r2SCAN+rVV10 with HSE06 band edges predicts that the Se$_{\mathrm{i}}$ defect in ordered Sr$_{0.5}$Ca$_{0.5}$Se (space group P4/nmm, tetragonal) has a photoluminescence linewidth at room temperature for recombination of a conduction-band electron with the defect in charge state +1 of 0.33 eV.